First-principles data

[r²SCAN] CsCuSe [Pmma]: lightest principal electron mass = 0.19 m0, electron effective mass in the heaviest direction = 0.69 m0, splitting between the lowest and next conduction bands at the conduction band minimum = 0.68 eV, closest approach in energy of the next band to the lowest conduction band in the vicinity of the CBM = 0.65 eV, energy of the lowest opposite-spin conduction state above the conduction band minimum = 0.00 eV, hole effective mass in the lightest direction = 0.65 m0
[r²SCAN] Ba3Sn2O7 [I4/mmm]: lightest principal electron mass = 0.33 m0, electron effective mass in the heaviest direction = 0.61 m0, splitting between the lowest and next conduction bands at the conduction band minimum = 1.90 eV, closest approach in energy of the next band to the lowest conduction band in the vicinity of the CBM = 1.80 eV, energy of the lowest opposite-spin conduction state above the conduction band minimum = 0.00 eV, hole effective mass in the lightest direction = 2.50 m0
[r2SCAN+rVV10] CdZn2Te2S [Cmc21]: lightest principal electron mass = 0.12 m0, electron effective mass in the heaviest direction = 0.15 m0, splitting between the lowest and next conduction bands at the conduction band minimum = 0.79 eV, closest approach in energy of the next band to the lowest conduction band in the vicinity of the CBM = 0.70 eV, energy of the lowest opposite-spin conduction state above the conduction band minimum = 0.00 eV, hole effective mass in the lightest direction = 0.45 m0
[r2SCAN+rVV10] Cd4SeS3 [Pmn21]: lightest principal electron mass = 0.14 m0, electron effective mass in the heaviest direction = 0.15 m0, splitting between the lowest and next conduction bands at the conduction band minimum = 1.58 eV, closest approach in energy of the next band to the lowest conduction band in the vicinity of the CBM = 1.49 eV, energy of the lowest opposite-spin conduction state above the conduction band minimum = 0.00 eV, hole effective mass in the lightest direction = 1.04 m0